DFT results

According to DFT (r2SCAN), Fe2Co2PtNi in P3m1 has a density of states within about 0.4 eV of the Fermi energy of 0.591 states/eV per atom, a spin polarization near the Fermi level of -58.03 % and a largest atomic spin magnetic moment of 3.110 μ_B.
According to LDA (VWN), antimony substituting for niobium (Sb(Nb)) in IrNb in No. 123 (1/16 substitution) has a density of states within about 0.4 eV of the Fermi energy of 0.785 states/eV per atom.
At the DFT (r2SCAN) level, Co4InS8 in F-43m shows a density of states within about 0.4 eV of the Fermi energy of 0.590 states/eV per atom.
According to rMS-RPBEl, NiSrSi in No. 129 has a density of states within about 0.4 eV of the Fermi energy of 0.644 states/eV per atom.
According to HISS, a neutral selenium-site vacancy (V(Se)) in WTa3S6Se2 in No. 44 (24-atom simulation cell) has a density of states within about 0.4 eV of the Fermi energy of 0.256 states/eV per atom.
At the DFT (PBEsol) level, ZrIr2Ni in P4/mmm shows a density of states within about 0.4 eV of the Fermi energy of 0.772 states/eV per atom.
At the DFT-LDA level, SnPdPt6 in No. 123 shows a density of states within about 0.4 eV of the Fermi energy of 1.023 states/eV per atom.
According to rMS-RPBEl, Sr2IrPt3Ge4 in C222 has a density of states within about 0.4 eV of the Fermi energy of 0.449 states/eV per atom.